Crystal; Symmetry; System; Functional; Remark; Result
CNaNpO5(100); Pmn21; film thickness 4.9 Å; BEEF-vdW; -; magnetic moment 0.25 μB/atom
CdCl2-type cobalt dichloride; -; 2D form, number of layers: 1; rev-vdW-DF2; -; magnetic moment 1.00 μB/atom
6R-tantalum diselenide; R3m; S substituting for Se (site 2 of 4), 1 out of 16; rVV10; -; mean density of states in a window of roughly ±0.4 eV centred on EF 0.551 states/eV per atom
Bi2NiO6Pt; R3; -; BEEF-vdW; -; "calculated largest Eg near the Fermi energy 0.574 eV; calculated electronic gap between occupied and empty levels 0.574 eV"
AuBaMg2Zn; I4mm; -; PET-OMat-S (machine-learned potential); -; formation enthalpy -0.40 eV atom⁻¹
Sr4Zn; I4/mmm; neutral O interstitial, supercell size: 25 atoms; SG4; -; mean density of states in a window of roughly ±0.4 eV centred on EF 1.041 states/eV per atom
S6Sn5(010); C2/m; film thickness 16.9 Å; r²SCAN+rVV10; -; conduction band minimum below the vacuum level 4.65 eV
AlAs2B5P4; P3m1; neutral As monovacancy (3-fold site), 36-atom supercell, elemental reference states; DFT (r2SCAN); -; E_f 2.74 eV
AsAuSr; P-6m2; neutral As self-interstitial, supercell size: 36 atoms; SOGGA; -; mean density of states in a window of roughly ±0.4 eV centred on EF 0.174 states/eV per atom
MgHfO3; R-3; (10-11) surface, 4.4 Å film; DFT-LDA; -; conduction band minimum below the vacuum level 1.91 eV
MgAg3ZnGa; P21/m; (100) surface, 7.4 Å film; DFT (r2SCAN); -; workfunction 4.15 eV
Ir2BiO6; P-31m; (11-20) surface, 10.6 Å film; hybrid DFT (HSE06); "not the ground state; doubtful: it includes the strain energy of another functional's geometry"; surface energy per unit area 1.14 J m-2